{"formula": "SrVOSe₂", "sg": "C2/m", "case": "(201) surface, Se termination above V and, on the other side, Se termination above SrO", "xc": "r²SCAN", "surface energy γ̄ (mean of top and bottom surfaces) [J/m2]": 0.70, "mean direction-averaged surface stress (tensile positive) [N/m]": 0.5}
{"formula": "CaHf₂Rh₃", "sg": "P4/mmm", "case": "(100) surface, 3 Rh termination above CaHf₂ and, on the other side, CaHf₂ termination above 3 Rh", "xc": "r²SCAN", "surface energy γ̄ (mean of top and bottom surfaces) [J/m2]": 2.14, "mean direction-averaged surface stress (tensile positive) [N/m]": -0.5}
{"formula": "ScHfCoIr", "sg": "F-43m", "case": "(111) surface, ending in Sc over Ir and, on the other side, ending in Co over Hf", "xc": "r²SCAN", "surface energy γ̄ (mean of top and bottom surfaces) [J/m2]": 2.11, "mean direction-averaged surface stress (tensile positive) [N/m]": 2.1}
{"formula": "Zn₂InSbO₆", "sg": "R3", "case": "(112̄0) surface, O termination above 2 O and, on the other side, 2 O termination above O", "xc": "r²SCAN", "surface energy γ̄ (mean of top and bottom surfaces) [J/m2]": 1.45, "energy of occupied surface states above the valence band maximum [eV]": 0.54, "mean direction-averaged surface stress (tensile positive) [N/m]": 2.1}
{"formula": "La₃Ni₃Zn", "sg": "Cmcm", "case": "(001) surface, La termination above Ni and, on the other side, LaNi termination above La", "xc": "r²SCAN", "surface energy γ̄ (mean of top and bottom surfaces) [J/m2]": 0.83, "mean direction-averaged surface stress (tensile positive) [N/m]": 1.1}
{"formula": "Ti₅NbPt₂", "sg": "P4̄m2", "case": "(001) surface, Nb termination above Ti₂Pt and, on the other side, Ti₂Pt termination above Ti", "xc": "r²SCAN", "surface energy γ̄ (mean of top and bottom surfaces) [J/m2]": 2.43, "mean direction-averaged surface stress (tensile positive) [N/m]": 2.6}
{"formula": "YIrO₅", "sg": "C2/c", "case": "(110) surface, O termination above O and O and, on the other side, O termination above O and Y", "xc": "r²SCAN", "surface energy γ̄ (mean of top and bottom surfaces) [J/m2]": 0.97, "mean direction-averaged surface stress (tensile positive) [N/m]": 0.1}
{"formula": "V₂CuAl", "sg": "P2₁/m", "case": "(100) surface, VCu termination above VAl and, on the other side, VAl termination above VCu", "xc": "r²SCAN", "surface energy γ̄ (mean of top and bottom surfaces) [J/m2]": 2.20, "mean direction-averaged surface stress (tensile positive) [N/m]": 1.7}